First-principles data

r²SCAN-D4//ωB97X-D3(BJ) predicts that the vapor-phase ligand metathesis of InHCl2 with SiH4 giving InH2Cl and SiH3Cl (remark: not checked against measurements) has a 298 K reaction enthalpy of 21.8 kJ mol⁻¹.
r²SCAN-D4//ωB97X-D3(BJ) predicts that the gas-phase ligand exchange Ti(N(CH3)2)2Cl2 + Al(CH3)3 → Ti(N(CH3)2)2(CH3)Cl + Al(CH3)2Cl (remark: not checked against measurements) has a 298 K reaction enthalpy of 26.4 kJ mol⁻¹.
PW6B95-D3(BJ)//ωB97X-D3(BJ) predicts that the vapor-phase ligand metathesis of Ti(CH3)Cl3 with Zn(C2H5)2 giving Ti(C2H5)(CH3)Cl2 and Zn(C2H5)Cl (remark: not checked against measurements) has a 298 K reaction enthalpy of 3.5 kJ mol⁻¹.
CCSD(T)//ωB97X-D3(BJ) gives the gas-phase protolysis WH3Br2 + H2 → WH4Br + HBr (remark: the same calculation in ωB97M-V missed its lab check on transition metals' reaction enthalpies; strong spin-orbit coupling is left out) a 298 K reaction enthalpy of 151.5 kJ mol⁻¹.
PW6B95-D3(BJ)//ωB97X-D3(BJ) gives the gas-phase protolysis Ir(cod)Cp + HI → Ir(cod)I + CpH (cod: 1,5-cyclooctadiene) (remark: the same calculation in ωB97M-V missed its lab check on transition metals' reaction enthalpies) a 298 K reaction enthalpy of 74.5 kJ mol⁻¹.
ωB97M-V//ωB97X-D3(BJ) predicts that SiHI2CH3 + HI → SiHI3 + CH4 (gas-phase protonolysis) has a 298 K reaction enthalpy of -60.7 kJ mol⁻¹, a Δ_rG(100 °C, 1 bar) of -53.7 kJ mol⁻¹, a Δ_rG(200 °C, 1 bar) of -51.2 kJ mol⁻¹, a Δ_rG(300 °C, 1 bar) of -48.4 kJ mol⁻¹ and a Δ_rG(400 °C, 1 bar) of -45.4 kJ mol⁻¹.
r²SCAN-D4//ωB97X-D3(BJ) gives RuCl4 + N2H4 → Ru(NH2NH)Cl3 + HCl (gas-phase protonolysis) (remark: the same calculation in ωB97M-V missed its lab check on transition metals' reaction enthalpies; a ground state's spin is unsure) a 298 K reaction enthalpy of -75.0 kJ mol⁻¹.
CCSD(T)//ωB97X-D3(BJ) predicts that the gas-phase protolysis GaFI2 + HI → GaI3 + HF has a 298 K reaction enthalpy of -46.0 kJ mol⁻¹.
ωB97M-V//ωB97X-D3(BJ) predicts that the gas-phase protolysis SnClF + HF → SnF2 + HCl has a 298 K reaction enthalpy of 15.8 kJ mol⁻¹, a Δ_rG(100 °C, 1 bar) of 17.3 kJ mol⁻¹, a Δ_rG(200 °C, 1 bar) of 17.8 kJ mol⁻¹, a Δ_rG(300 °C, 1 bar) of 18.2 kJ mol⁻¹ and a Δ_rG(400 °C, 1 bar) of 18.7 kJ mol⁻¹.
PW6B95-D3(BJ)//ωB97X-D3(BJ) predicts that the gas-phase protolysis RuO(OH)2F2 + H2O → RuO(OH)3F + HF (remark: the same calculation in ωB97M-V missed its lab check on transition metals' reaction enthalpies) has a 298 K reaction enthalpy of -19.4 kJ mol⁻¹.
PBE0-D3(BJ)//ωB97X-D3(BJ) gives the gas-phase ligand exchange SnHCl + AlH3 → SnH2 + AlH2Cl (remark: not checked against measurements) a 298 K reaction enthalpy of -26.2 kJ mol⁻¹.
PW6B95-D3(BJ)//ωB97X-D3(BJ) predicts that W(NH2)Cl4 + NH3 → W(NH2)2Cl3 + HCl (gas-phase protonolysis) (remark: the same calculation in ωB97M-V missed its lab check on transition metals' reaction enthalpies; strong spin-orbit coupling is left out) has a 298 K reaction enthalpy of 18.8 kJ mol⁻¹.
ωB97M-V//ωB97X-D3(BJ) gives SiCl(OH)3 + H2O → Si(OH)4 + HCl (gas-phase protonolysis) a 298 K reaction enthalpy of -15.8 kJ mol⁻¹, a Δ_rG(100 °C, 1 bar) of -10.1 kJ mol⁻¹, a Δ_rG(200 °C, 1 bar) of -8.9 kJ mol⁻¹, a Δ_rG(300 °C, 1 bar) of -7.7 kJ mol⁻¹ and a Δ_rG(400 °C, 1 bar) of -6.7 kJ mol⁻¹.
PW6B95-D3(BJ)//ωB97X-D3(BJ) gives the gas-phase insertion MoHCp(CO)3 + SiH2 → Mo(SiH3)Cp(CO)3 (remark: the same calculation in ωB97M-V missed its lab check on transition metals' reaction enthalpies) a 298 K reaction enthalpy of -277.5 kJ mol⁻¹.
PW6B95-D3(BJ)//ωB97X-D3(BJ) predicts that the gas-phase oxidative addition Cu(hfac) + SiH2Cl2 → Cu(SiH2Cl)(hfac)Cl (hfac: hexafluoroacetylacetonate) (remark: the same calculation in ωB97M-V missed its lab check on transition metals' reaction enthalpies; a species has a lower, rearranged form; a species is a high-lying triplet, not what would really form) has a 298 K reaction enthalpy of 157.0 kJ mol⁻¹.
ωB97M-V//ωB97X-D3(BJ) gives the gas-phase protolysis Ir(MeCp)(chd) + HBr → Ir(chd)Br + MeCpH (MeCpH: 1-methylcyclopentadiene, chd: 1,3-cyclohexadiene) (remark: this method missed its lab check on transition metals' reaction enthalpies) a 298 K reaction enthalpy of 94.2 kJ mol⁻¹, a Δ_rG(100 °C, 1 bar) of 75.3 kJ mol⁻¹, a Δ_rG(200 °C, 1 bar) of 70.5 kJ mol⁻¹, a Δ_rG(300 °C, 1 bar) of 66.0 kJ mol⁻¹ and a Δ_rG(400 °C, 1 bar) of 61.6 kJ mol⁻¹.
r²SCAN-D4//ωB97X-D3(BJ) predicts that the vapor-phase conversion of Mo(CH2CHCHCH2)2 into MoH(CH2CHCHCH2)2(CH3) via CH4 oxidative addition (remark: the same calculation in ωB97M-V missed its lab check on transition metals' reaction enthalpies) has a 298 K reaction enthalpy of -23.7 kJ mol⁻¹.
PBE0-D3(BJ)//ωB97X-D3(BJ) gives the gas-phase protolysis Rh(C2H4)2(acac) + HI → Rh(C2H4)2I + Hacac (Hacac: acetylacetone (enol), acac: acetylacetonate) (remark: the same calculation in ωB97M-V missed its lab check on transition metals' reaction enthalpies) a 298 K reaction enthalpy of 18.4 kJ mol⁻¹.
PBE0-D3(BJ)//ωB97X-D3(BJ) predicts that the vapor-phase conversion of PtCl2(CO) into PtH(SiCl3)Cl2(CO) via SiHCl3 oxidative addition (remark: the same calculation in ωB97M-V missed its lab check on transition metals' reaction enthalpies; a species has a lower, rearranged form) has a 298 K reaction enthalpy of -116.9 kJ mol⁻¹.
r²SCAN-D4//ωB97X-D3(BJ) gives the gas-phase protolysis MoCp2Cl2 + CH3OH → Mo(CH3O)Cp2Cl + HCl (remark: the same calculation in ωB97M-V missed its lab check on transition metals' reaction enthalpies) a 298 K reaction enthalpy of 52.1 kJ mol⁻¹.
PW6B95-D3(BJ)//ωB97X-D3(BJ) gives the vapor-phase conversion of Pt(CH2CHCH2)2 into PtH(CH2CHCH2)2Br via HBr oxidative addition (remark: the same calculation in ωB97M-V missed its lab check on transition metals' reaction enthalpies; the path may end in a higher isomer of the product) a 298 K reaction enthalpy of -5.1 kJ mol⁻¹.
ωB97M-V//ωB97X-D3(BJ) gives Pt(NH2)F5 + NH3 → Pt(NH2)2F4 + HF (gas-phase protonolysis) (remark: this method missed its lab check on transition metals' reaction enthalpies; spin-contaminated; a species has a lower, rearranged form; strong spin-orbit coupling is left out) a 298 K reaction enthalpy of -128.5 kJ mol⁻¹, a Δ_rG(100 °C, 1 bar) of -124.0 kJ mol⁻¹, a Δ_rG(200 °C, 1 bar) of -123.1 kJ mol⁻¹, a Δ_rG(300 °C, 1 bar) of -122.3 kJ mol⁻¹ and a Δ_rG(400 °C, 1 bar) of -121.8 kJ mol⁻¹.
PW6B95-D3(BJ)//ωB97X-D3(BJ) predicts that the gas-phase protolysis NiClF + HF → NiF2 + HCl (remark: the same calculation in ωB97M-V missed its lab check on transition metals' reaction enthalpies) has a 298 K reaction enthalpy of 49.1 kJ mol⁻¹.
ωB97M-V//ωB97X-D3(BJ) gives the gas-phase abstraction MoH2(EtCp)2 + O → MoH(EtCp)2 + OH (remark: this method missed its lab check on transition metals' reaction enthalpies) a 298 K reaction enthalpy of -154.0 kJ mol⁻¹, a Δ_rG(100 °C, 1 bar) of -163.3 kJ mol⁻¹, a Δ_rG(200 °C, 1 bar) of -165.7 kJ mol⁻¹, a Δ_rG(300 °C, 1 bar) of -168.0 kJ mol⁻¹ and a Δ_rG(400 °C, 1 bar) of -170.3 kJ mol⁻¹.
ωB97M-V//ωB97X-D3(BJ) gives the gas-phase addition WOF4 + HCOOH → W(HCOO)(OH)F4 (remark: not checked against measurements; a species has a lower isomer) a 298 K reaction enthalpy of 7.6 kJ mol⁻¹, a Δ_rG(100 °C, 1 bar) of 60.0 kJ mol⁻¹, a Δ_rG(200 °C, 1 bar) of 75.0 kJ mol⁻¹, a Δ_rG(300 °C, 1 bar) of 89.8 kJ mol⁻¹ and a Δ_rG(400 °C, 1 bar) of 104.5 kJ mol⁻¹.
r²SCAN-D4//ωB97X-D3(BJ) predicts that the gas-phase protolysis Cu(dmap)2 + CH3CH(CH3)OH → Cu(CH3CH(CH3)O)(dmap) + Hdmap (Hdmap: 1-dimethylamino-2-propanol, dmap: 1-dimethylamino-2-propoxide) (remark: the same calculation in ωB97M-V missed its lab check on transition metals' reaction enthalpies) has a 298 K reaction enthalpy of 83.1 kJ mol⁻¹.
ωB97M-V//ωB97X-D3(BJ) predicts that the gas-phase protolysis Ni(CH2CHCH2)Cp + HBr → Ni(CH2CHCH2)Br + CpH (remark: this method missed its lab check on transition metals' reaction enthalpies) has a 298 K reaction enthalpy of 30.3 kJ mol⁻¹, a Δ_rG(100 °C, 1 bar) of 14.0 kJ mol⁻¹, a Δ_rG(200 °C, 1 bar) of 9.8 kJ mol⁻¹, a Δ_rG(300 °C, 1 bar) of 5.9 kJ mol⁻¹ and a Δ_rG(400 °C, 1 bar) of 2.1 kJ mol⁻¹.
ωB97M-V//ωB97X-D3(BJ) gives the gas-phase protolysis Ta(OH)F4 + H2O → Ta(OH)2F3 + HF (remark: this method missed its lab check on transition metals' reaction enthalpies) a 298 K reaction enthalpy of 30.5 kJ mol⁻¹, a Δ_rG(100 °C, 1 bar) of 32.9 kJ mol⁻¹, a Δ_rG(200 °C, 1 bar) of 33.2 kJ mol⁻¹, a Δ_rG(300 °C, 1 bar) of 33.4 kJ mol⁻¹ and a Δ_rG(400 °C, 1 bar) of 33.4 kJ mol⁻¹.
CCSD(T)//ωB97X-D3(BJ) gives the vapor-phase conversion of RhH(CO)3 into RhH2(CH3O)(CO)3 via CH3OH oxidative addition (remark: the same calculation in ωB97M-V missed its lab check on transition metals' reaction enthalpies) a 298 K reaction enthalpy of 67.9 kJ mol⁻¹.
ωB97M-V//ωB97X-D3(BJ) predicts that the vapor-phase ligand metathesis of Sn(CH3)4 with AlCl3 giving Sn(CH3)3Cl and Al(CH3)Cl2 (remark: not checked against measurements) has a 298 K reaction enthalpy of 7.4 kJ mol⁻¹, a Δ_rG(100 °C, 1 bar) of -2.5 kJ mol⁻¹, a Δ_rG(200 °C, 1 bar) of -4.8 kJ mol⁻¹, a Δ_rG(300 °C, 1 bar) of -7.0 kJ mol⁻¹ and a Δ_rG(400 °C, 1 bar) of -9.2 kJ mol⁻¹.
PW6B95-D3(BJ)//ωB97X-D3(BJ) predicts that the bimolecular gas-phase insertion step SiHCl + In(CH3)3 → In(SiHClCH3)(CH3)2 has a 298 K reaction enthalpy of -237.6 kJ mol⁻¹.
PW6B95-D3(BJ)//ωB97X-D3(BJ) gives the gas-phase reaction MoH2Cp2 + Si(NH2)(OSiH3)3 → MoH2(NH2)Cp + Si(OSiH3)3(cyclo[CHCHCHCHCH]) (second reactant: a molecular model of an amino group on oxide; surface modeled: silicon oxynitride) (remark: not checked against measurements) a 298 K reaction enthalpy of 258.4 kJ mol⁻¹.